Computed values

## cleavage of the In–N bond by aqueous OH⁻ in the In(OH)F(H2O)-NHIn(OH)2(H2O) cluster model of InN, 3 extra explicit H2O, [etchant] = 1 M, hydrolysis pathway
r2SCAN-D4/SMD//B3LYP-D4 results
remark: this method missed its lab check; includes the metal's uptake of water; the metal may hold too few waters; forms with a further bridge, which can be much lower, were left out
free energy of the pre-reaction complex with respect to the isolated reactants at 25 °C: -69.0 kJ/mol
free energy of the product complex with respect to the isolated reactants at 25 °C: -85.8 kJ/mol

## Mg at the Σ19 (331)[1-10] symmetric tilt grain boundary in fcc Al, on Al sites, solute coverage 1.15 atoms/nm²
PBEsol + Landauer transport results
remark: the same calculation in r2SCAN missed its lab check on pure metals' clean boundaries; may not be converged
solute-induced increase in specific grain boundary resistance: 0.022 fΩ m²
resistance-area product: 0.361 fΩ m²
mean probability of electron backscattering at the interface: 34.4 %
Landauer–Büttiker conductance per unit area: 0.9545 ×10¹⁵ S/m²

## rearrangement of adsorbed Ta(NH3)I5 to adsorbed Ta(NH2)(HI)I4 on the N-terminated (10-11) surface of ε-TaN
harmonic transition-state theory on r2SCAN+rVV10//rev-vdW-DF2 results
remark: the same calculation in rev-vdW-DF2 missed its lab check on barriers; the path may rise further; only an estimate, as no saddle converged; further bonds break past the saddle
log10(k_1/s⁻¹), forward step, T = 200 °C: -0.4
log10(k_1/s⁻¹), forward step, T = 300 °C: 2.2
log10(k_1/s⁻¹), forward step, T = 400 °C: 4.1

## amorphous In-Ga-Zn oxide (In:Ga:Zn = 5:1:6), Ga atom (with a share of the trapped electrons; neighbours O at 1.87, 1.93 and 2.10 Å; H at 1.82 Å; nearest metal In at 2.77 Å; 1.59 Å from the defect) at an O vacancy holding one H (charge -1; as H on metal; the missing O was bonded to 2 In and 1 Ga; nearest metals Ga at 1.6 Å, In at 1.7 Å, In at 2.4 Å, Zn at 3.3 Å and Zn at 3.7 Å)
HSE06 on r2SCAN geometries results
remark: such values missed their lab check; a learned potential made the glass; it may ionize in a larger cell; metals trap two of the electrons, and in HSE06 such forms are almost never as stable as charge +1
⁷¹Ga quadrupolar coupling constant C_Q: -11.7 MHz
EFG asymmetry parameter η: 0.57

## AlN in the wurtzite structure with 25% Mg and 25% Hf cation substitution and sequential dopant filling of adjacent basal planes, stress-free conditions, Al24Mg12Hf12N48 computational cell, concerted polarization reversal of the whole cell via the layered hexagonal geometry
r2SCAN+rVV10 results
V/N_cation at the transition state: 23.44 Å³
axial ratio c/a at the transition state: 1.360
calculated energy band gap (at the transition state): 2.85 eV

## 5-atom Zn nanocluster on a single-layer 1T-SnS2 nanosheet, putative global minimum, unreacted with the surface
rev-vdW-DF2 results
remark: the same calculation in r2SCAN+rVV10 missed its lab check; rests on an intact structure that is metastable against reacting with the surface; the flat form isn't level
formation energy per atom with respect to bulk metal: 0.53 eV
energy released per atom on forming the adsorbed cluster from free gas-phase atoms (positive if exothermic): 0.57 eV
splitting energy into 3-atom + 2-atom adsorbed clusters: -0.22 eV

## Hf(NH2)Cl + H → Hf(NH2) + HCl reaction with all species adsorbed on Hf/N-terminated HfN(100)
harmonic transition-state theory on r2SCAN+rVV10//rev-vdW-DF2 results
remark: the same calculation in rev-vdW-DF2 missed its lab check on barriers; the saddle is only one stage's, and another may be higher; freeing the products takes more than this barrier; DFT didn't follow the whole path; a reactant or product has no intact minimum
log10(k_f/s⁻¹) at 200 °C, per site at unit coverages: -29.7
log10(k_f/s⁻¹) at 300 °C, per site at unit coverages: -22.1
log10(k_f/s⁻¹) at 400 °C, per site at unit coverages: -16.7

## [RhCl2(H2O)4]⁺(aq) + Cl⁻(aq) ⇌ [RhCl3(H2O)3](aq) + H2O
ωB97M-V/C-PCM//B3LYP-D4 with no outer waters results
remark: the same calculation in ωB97M-V/SMD missed its lab check
log10 K_assoc at T = 25 °C: 9.8